Computed values

According to bond-order (force field), cadmium selenide (CdSe) [P4₂/mnm, #136] (+1.2% shear strain between [110] and [001]) has a lowest ω_opt(Γ) (< 0 if imaginary) of 23.07 1/cm.
According to r2SCAN, InGaPSb [P2₁/m, #11] has a lowest ω_opt(Γ) (< 0 if imaginary) of 27.86 1/cm.
According to PET-OMat-S (machine-learned potential), AuGa₅ [P6̄2m, #189] has a lowest ω_opt(Γ) (< 0 if imaginary) of -25.59 1/cm.
At the PBEsol level, K₂PdO₂ [Cmc2₁, #36] shows a lowest ω_opt(Γ) (< 0 if imaginary) of 22.66 1/cm, a mean high-frequency relative permittivity of 4.296 and a long-wavelength refractive index n∞ averaged over polarisation directions of 2.073.
According to rVV10, HfZrTiS₆ [P3m1, #156] has a lowest ω_opt(Γ) (< 0 if imaginary) of -54.76 1/cm.
At the PBEsol level, Cd2ZnTe3 [P3m1] (+1% biaxial strain in the (0001) plane, other dimensions held) shows a lowest ω_opt(Γ) (< 0 if imaginary) of 27.88 1/cm.
At the PBEsol level, K₂AgNbO₄ [I4̄, #82] shows a lowest ω_opt(Γ) (< 0 if imaginary) of 55.98 1/cm, a mean high-frequency relative permittivity of 3.296, a long-wavelength refractive index n∞ averaged over polarisation directions of 1.815 and a linear birefringence (e-ray index minus o-ray index) of 0.038.
At the Stillinger-Weber (force field) level, Cd₃ZnS₃Te [P3m1, #156] (-3% biaxial strain in the (0001) plane) shows a lowest ω_opt(Γ) (< 0 if imaginary) of 46.33 1/cm.
According to PBEsol+D3(BJ), nitrogen (N) [C2/c, #15] (at 2 GPa) has a lowest ω_opt(Γ) (< 0 if imaginary) of 79.61 1/cm.
At the MACE-MPA-0 (machine-learned potential) level, Pd₅AlGe [P4/mmm, #123] shows a lowest ω_opt(Γ) (< 0 if imaginary) of 84.32 1/cm.
At the PET-MAD-S 1.6 (machine-learned potential) level, barium nitride hydride (Ba₂NH) [P3̄m1, #164] shows a lowest ω_opt(Γ) (< 0 if imaginary) of 74.43 1/cm.
At the r2SCAN level, In₃GaP₃As [Pm, #6] (at 2 GPa) shows a lowest ω_opt(Γ) (< 0 if imaginary) of 55.47 1/cm.